Simulation summary

According to DFT (r2SCAN), ZrVAs (No. 11) has a mean Bader atomic volume of zirconium of 15.1 Å³, a mean Bader atomic volume of vanadium of 13.2 Å³ and a mean Bader atomic volume of arsenic of 21.9 Å³.

According to DFT (r2SCAN), Mg6PtSn2 (No. 71) has a mean Bader atomic volume of magnesium of 8.0 Å³, a mean Bader atomic volume of platinum of 53.8 Å³ and a mean Bader atomic volume of tin of 57.1 Å³.

According to r²SCAN+rVV10, SiPBr (No. 31) has a mean Bader atomic volume of silicon of 8.5 Å³, a mean Bader atomic volume of phosphorus of 29.6 Å³ and a mean Bader atomic volume of bromine of 34.6 Å³.

According to DFT (r2SCAN), Ni2Bi3Te (No. 12) has a mean Bader atomic volume of nickel of 13.5 Å³, a mean Bader atomic volume of bismuth of 29.4 Å³ and a mean Bader atomic volume of tellurium of 29.4 Å³.

According to DFT (r2SCAN), CaPdCuZn (R3m) has a mean Bader atomic volume of calcium of 15.1 Å³, a mean Bader atomic volume of palladium of 25.6 Å³, a mean Bader atomic volume of copper of 19.4 Å³ and a mean Bader atomic volume of zinc of 17.8 Å³.

At the r²SCAN+rVV10 level, Tl2AmP2S7 (No. 12) shows a mean Bader atomic volume of thallium of 31.4 Å³, a mean Bader atomic volume of americium of 20.2 Å³, a mean Bader atomic volume of phosphorus of 9.8 Å³ and a mean Bader atomic volume of sulfur of 27.7 Å³.

At the r²SCAN+rVV10 level, Rb2Hg3Cl8 (No. 12) shows a mean Bader atomic volume of rubidium of 27.4 Å³, a mean Bader atomic volume of mercury of 23.1 Å³ and a mean Bader atomic volume of chlorine of 32.0 Å³.

According to r²SCAN+U, Co2FeF8 (No. 42) has a mean Bader atomic volume of cobalt of 8.2 Å³, a mean Bader atomic volume of iron of 7.4 Å³ and a mean Bader atomic volume of fluorine of 12.0 Å³.

At the DFT (r2SCAN) level, Y3RuAl3Si2 (No. 189) shows a mean Bader atomic volume of yttrium of 15.4 Å³, a mean Bader atomic volume of ruthenium of 33.7 Å³, a mean Bader atomic volume of aluminum of 11.7 Å³ and a mean Bader atomic volume of silicon of 29.9 Å³.

According to DFT (r2SCAN), Ni2Zn2Al (No. 74) has a mean Bader atomic volume of nickel of 15.0 Å³, a mean Bader atomic volume of zinc of 14.4 Å³ and a mean Bader atomic volume of aluminum of 7.5 Å³.

At the r²SCAN+rVV10 level, Sr4GeS5 (No. 79) shows a mean Bader atomic volume of strontium of 18.7 Å³, a mean Bader atomic volume of germanium of 20.5 Å³ and a mean Bader atomic volume of sulfur of 33.4 Å³.

According to DFT (r2SCAN), SrIrSi3 (No. 107) has a mean Bader atomic volume of strontium of 16.7 Å³, a mean Bader atomic volume of iridium of 26.0 Å³ and a mean Bader atomic volume of silicon of 16.2 Å³.

At the r²SCAN+rVV10 level, ordered Hg0.25Cd0.75S (No. 215) shows a mean Bader atomic volume of mercury of 25.2 Å³, a mean Bader atomic volume of cadmium of 20.5 Å³ and a mean Bader atomic volume of sulfur of 28.7 Å³.

At the DFT (r2SCAN) level, SrMgAl (No. 12) shows a mean Bader atomic volume of strontium of 22.7 Å³, a mean Bader atomic volume of magnesium of 18.6 Å³ and a mean Bader atomic volume of aluminum of 45.6 Å³.

At the r²SCAN+rVV10 level, AuScSnSe3 (No. 62) shows a mean Bader atomic volume of gold of 24.3 Å³, a mean Bader atomic volume of scandium of 11.5 Å³, a mean Bader atomic volume of tin of 23.9 Å³ and a mean Bader atomic volume of selenium of 29.3 Å³.

At the r²SCAN+rVV10 level, KLiRuBr6 (No. 149) shows a mean Bader atomic volume of potassium of 22.1 Å³, a mean Bader atomic volume of lithium of 3.7 Å³, a mean Bader atomic volume of ruthenium of 14.1 Å³ and a mean Bader atomic volume of bromine of 37.8 Å³.